Calculated properties

1. ZB GaAs, Auᵢ, total magnetic moment 1 μB for q = 0 and 0 μB for q = -1, metastable configuration at q = -1: HISS + one-dimensional multiphonon theory with HSE06 coupling (remark: one charge is never the lowest (negative U); such values missed their lab check badly, and real capture can be far faster) direct NMP electron capture cross section, 300 K, charge state 0 1.7e-14 cm²
2. reaction of [Zn(H₂O)₆]²⁺ with C₆H₁₅NO₃ in water to give [Zn(C₆H₁₅NO₃)(H₂O)₂]²⁺ and 4 H₂O, ligand, in any protonation state: triethanolamine: ωB97M-V/SMD//B3LYP-D4 with 12 explicit outer waters (remark: this method missed its lab check; the method's mean absolute error on like measurements is 2.5 log units) base-10 logarithm of the binding constant K at 25 °C 6.8, standard free energy of reaction (ΔG°_r, 25 °C) -38.6 kJ/mol
3. bixbyite In₂O₃, Mo_In–Oᵢ pair, charge 0, spin 1/2, on the In site with 6 O at a mean 2.19 Å, about C1 symmetry, nucleus: In with 6 O at 2.12 to 2.22 Å, 3.32 Å from the atom with the most spin: r2SCAN on HSE06 geometries (remark: the isotropic part lacks core polarization) isotropic part of the ¹¹⁵In hyperfine interaction 140 MHz, axial component of the ¹¹⁵In hyperfine tensor, (A∥ − a_iso)/2 1.67 MHz
4. WCl₅ adsorbate on the clean (110) surface of tantalum, coverage 0.81 per nm², reacted: split into WCl (on Ta) and 4 × Cl (on Ta), 4 W-Cl bonds opened: vdW-DF2 (remark: the same calculation in r2SCAN+rVV10 missed its lab check; other products may be lower) reactive adsorption energy relative to the gas-phase molecule (negative = exothermic) -7.72 eV
5. Se-site-doped 2H-WSe₂ (P63/mmc) with an atomic ratio Br/(Se + Br) of 1.56% (5.0×10²⁰ cm⁻³), non-SOC calculation, bulk layered phase, ordered array of charge-neutral dopants, undoped lattice constants from r2SCAN+rVV10: r2SCAN on r2SCAN+rVV10 geometries (remark: not checked against measurements) conduction valley energy at k = K + 0.25(H − K) relative to the CBM in the undoped host 0.255 eV, doping-induced change in the energy of the conduction valley at 0.25 of the way along K→H relative to the CBM 0.064 eV, E_VBM − Ev(K) in the undoped host 0.225 eV, shift on doping of the K hole-valley depth below the valence band maximum -0.010 eV
6. interstitial H in amorphous In-W-O with an In/W atomic ratio of 5/1, mean value over samples: HSE06 (relaxed in HSE06) + transition-state theory with r2SCAN prefactors (remark: a learned potential made the glass; the activation energy is too high, to judge by measurements on In-Ga-Zn oxides) log10 of the defect diffusion coefficient in cm²/s for charge state +1 at 100 °C -18.8, log10 of the defect diffusion coefficient in cm²/s for charge state +1 at 200 °C -15.1, log10 of the defect diffusion coefficient in cm²/s for charge state +1 at 300 °C -12.6, log10 of the defect diffusion coefficient in cm²/s for charge state +1 at 400 °C -10.9
7. a-InGaZnO (In:Ga:Zn = 3:2:1), O atom (neighbours Ga at 1.83 Å (which has 3 O), Ga at 1.88 Å (4 O), Zn at 2.01 Å (4 O); 1.74 Å from the defect) at an O vacancy (charge 0; the missing O was bonded to 1 In, 1 Ga and 1 Zn; nearest metals Zn at 2.1 Å, In at 2.3 Å, Ga at 2.5 Å, Ga at 2.6 Å and Zn at 3.2 Å): r2SCAN ΔSCF (remark: not checked against measurements; a learned potential made the glass) oxygen 1s core-level binding energy minus its mean value in the film without defects 0.01 eV
8. SiO₂ (P4₁2₁2, no. 92), α-cristobalite, uniaxial tension along [100], other stresses relaxed: DFT-r2SCAN ΔV/V0 at 17.5% tensile strain 11.5 %, ΔV/V0 at 20% tensile strain 11.8 %, ΔV/V0 at 22.5% tensile strain 12.0 %, ΔV/V0 at 25% tensile strain 12.1 %, ΔV/V0 at 27.5% tensile strain 12.3 %, ΔV/V0 at 30% tensile strain 12.4 %
9. gaseous Ga(NEt2)2, name: bis(diethylamido)gallium: G0W0@ωB97X-D3(BJ)//ωB97X-D3(BJ) (remark: not checked against measurements) negative of the energy of occupied level 31 relative to vacuum, counted from the highest, degenerate levels grouped 27.2 eV
10. fcc Ni, Ag_Ni–V_Ni pair, at the lowest point of the migration energy curve: RPBE (remark: this method missed its lab check) lowest principal value of the force dipole tensor (positive when it dilates the crystal) 1.2 eV, intermediate eigenvalue of the elastic dipole tensor (positive for lattice expansion) 4.4 eV, P1 (elastic dipole principal values ordered P1 ≥ P2 ≥ P3, positive for dilatation of the crystal) 5.0 eV
11. shorted TiN/PbZr₀.₅Ti₀.₅O₃/TiN ferroelectric capacitor (tetragonal P4mm film, all layers (001)-oriented), 17 cation planes thick, ending in (Zr,Ti)O2, ordered alloy, rock-salt TiN strained to fit the film, abrupt single-domain model, planes counted from the interface that the polarization points away from: r2SCAN+rVV10 (remark: not checked against measurements; the electrode is strained by up to 5.5%) Bader charge averaged over the cations in cation plane 7 2.46 e, Bader charge averaged over the cations in cation plane 8 1.40 e, Bader charge averaged over the cations in cation plane 9 2.46 e, Bader charge averaged over the cations in cation plane 10 1.40 e, Bader charge averaged over the cations in cation plane 11 2.46 e, Bader charge averaged over the cations in cation plane 12 1.40 e
12. clean InP(110), O atom (in O3Ru; bonded to Ru, and to P and In of the surface) of reacted RuO4 (split into O3Ru (on In and P) and O (on In and P)), adsorption density 0.68 nm⁻²: r2SCAN+rVV10 (remark: other products may be lower) d(O–Ru) 2.06 Å, distance from adsorbate O to the bonded surface P atom 1.62 Å, distance from adsorbate O to the bonded surface In atom 2.22 Å, z coordinate relative to the highest non-hydrogen atom of the slab without adsorbate -0.6 Å